Computed values

Compound & System & Theory & Remark & Harmonic vibrational frequency (intensity-weighted average) [cm-1] \\
\hline
SiO$_{2}$(101) (α-cristobalite, 4.9 single silanols/nm²) & band of the Si-O stretch of OH bonded to Si (mixed with the motion of the slab's own bonds; bend of OH bonded to Si; 5 modes per cell) at the reacting site before the step O-Ru(C5H5)* + HCOOH → O-Ru(O2CH)* + CpH (earlier: RuCp2 binds at O-H and loses Cp as CpH), 1.6 nm² cell & rev-vdW-DF2 & such values missed their lab check in r2SCAN+rVV10 & 890 \\